Computed values

monoclinic ZrO2 (space group P21/c), Cl on O's site next to Sc on Zr's site, charge +1, spin 1/2, on the O site with 3 Zr at a mean 2.09 Å, about C1 symmetry, nucleus: Zr with 6 O at 2.03 to 2.28 Å and 1 Cl at 2.54 Å, 4.92 Å from the atom with the most spin by r²SCAN on HSE06 geometries (remark: this charge is never the stable one) -> quadrupole coupling eQVzz/h of ⁹¹Zr -37.9 MHz, net spin on the atom (in its Voronoi cell) 0.015 electrons